Computed values

Calculations on GaAl3C3 (Pm, monoclinic) with r²SCAN yield a crystallographic density D_x of 3.806 g/cm³, an average nearest-neighbor distance of 1.968 Å, a unit-cell parameter a of 5.794 Å, a b lattice parameter of 3.347 Å, a lattice parameter c of 8.621 Å and a lattice parameter β (conventional cell) of 102.9 degrees.
With GGA-PBEsol, we obtain for SnFe10Si (C2/m, monoclinic) a crystallographic density D_x of 8.469 g/cm³, an average nearest-neighbor distance of 2.414 Å, a unit-cell parameter a of 7.897 Å, a b lattice parameter of 5.957 Å, a lattice parameter c of 6.193 Å and a lattice parameter β (conventional cell) of 108.4 degrees.
With GGA-PBEsol, we obtain for Ni3MnTeSe3 (R3m, rhombohedral) a crystallographic density D_x of 6.477 g/cm³, an average nearest-neighbor distance of 2.300 Å, a unit-cell parameter a of 7.597 Å, a lattice parameter c of 9.163 Å, a Se–neighbour distance averaged over the 4 closest atoms of 2.282 Å and a Te–neighbour distance averaged over the 4 closest atoms of 2.456 Å.
Calculations on Li2PbI4 (P-1) with GGA-PBEsol yield a crystallographic density D_x of 5.141 g/cm³, an average nearest-neighbor distance of 2.920 Å and a Pb–neighbour distance averaged over the 6 closest atoms of 3.202 Å.